DFT results

Task: estimate the r²SCAN result for recoil-free γ-ray resonance absorption by gold-197 in LaAu(CO3)2 in C2/c, No. 15.
Answer: gold quadrupole splitting Δ -3.61 mm/s, electric field gradient (EFG) Vzz at gold nuclei -33.9 ×10²¹ V/m² and electric field gradient asymmetry η at the gold nucleus 0.16

Task: estimate the r²SCAN result for recoil-free γ-ray resonance absorption by gold-197 in Hf4CuAu in P4/mmm, No. 123.
Answer: gold quadrupole splitting Δ -2.23 mm/s, electric field gradient (EFG) Vzz at gold nuclei -21.1 ×10²¹ V/m² and electric field gradient asymmetry η at the gold nucleus 0.00

Task: estimate the r²SCAN result for recoil-free γ-ray resonance absorption by gold-197 in Sc2AuAlC in P4/mmm, No. 123.
Answer: gold quadrupole splitting Δ 0.99 mm/s, electric field gradient (EFG) Vzz at gold nuclei 9.36 ×10²¹ V/m² and electric field gradient asymmetry η at the gold nucleus 0.00

Q: What does r²SCAN give for recoil-free γ-ray resonance absorption by iridium-193 in La2Ir2Pt2P3 in I-4m2, No. 119?
A: The iridium quadrupole splitting Δ is -1.98 mm/s, the electric field gradient (EFG) Vzz at iridium nuclei is -12.8 ×10²¹ V/m² and the electric field gradient asymmetry η at the iridium nucleus is 0.20.

Q: What does r²SCAN give for the 197Au Mössbauer spectrum of Au2SnBi in R-3m?
A: The gold quadrupole splitting Δ is 0.05 mm/s, the electric field gradient (EFG) Vzz at gold nuclei is 0.44 ×10²¹ V/m² and the electric field gradient asymmetry η at the gold nucleus is 0.00.

Task: estimate the r2SCAN+rVV10 result for recoil-free γ-ray resonance absorption by gold-197 in Cs2LiAuCl6 in I4/mmm, No. 139.
Answer: gold quadrupole splitting Δ -1.38 mm/s, electric field gradient (EFG) Vzz at gold nuclei -13.0 ×10²¹ V/m² and electric field gradient asymmetry η at the gold nucleus 0.00

Q: What does r²SCAN give for recoil-free γ-ray resonance absorption by gold-197 in Ca2AuAl7 in P4mm, No. 99?
A: The gold quadrupole splitting Δ is -1.72 mm/s, the electric field gradient (EFG) Vzz at gold nuclei is -16.2 ×10²¹ V/m² and the electric field gradient asymmetry η at the gold nucleus is 0.00.

Task: estimate the r²SCAN result for recoil-free γ-ray resonance absorption by gold-197 in SrMg2Au4 in I4/mmm, No. 139.
Answer: gold quadrupole splitting Δ 1.77 mm/s, electric field gradient (EFG) Vzz at gold nuclei 15.5 ×10²¹ V/m² and electric field gradient asymmetry η at the gold nucleus 0.70

Task: estimate the r²SCAN result for recoil-free γ-ray resonance absorption by gold-197 in MgAuAl4Ge2 in R-3m, No. 166.
Answer: gold quadrupole splitting Δ -0.38 mm/s, electric field gradient (EFG) Vzz at gold nuclei -3.62 ×10²¹ V/m² and electric field gradient asymmetry η at the gold nucleus 0.00

Q: What does r²SCAN give for recoil-free γ-ray resonance absorption by gold-197 in SrCaPdAu in Amm2, No. 38?
A: The gold quadrupole splitting Δ is 2.20 mm/s, the electric field gradient (EFG) Vzz at gold nuclei is 20.7 ×10²¹ V/m² and the electric field gradient asymmetry η at the gold nucleus is 0.09.

Q: What does r2SCAN+rVV10 give for recoil-free γ-ray resonance absorption by gold-197 in Ba2Ag3AuSb4 in P-4m2, No. 115?
A: The gold quadrupole splitting Δ is -0.27 mm/s, the electric field gradient (EFG) Vzz at gold nuclei is -2.58 ×10²¹ V/m² and the electric field gradient asymmetry η at the gold nucleus is 0.00.

Task: estimate the r²SCAN result for recoil-free γ-ray resonance absorption by gold-197 in Ti6AuIn in Pm-3, No. 200.
Answer: gold quadrupole splitting Δ 0.02 mm/s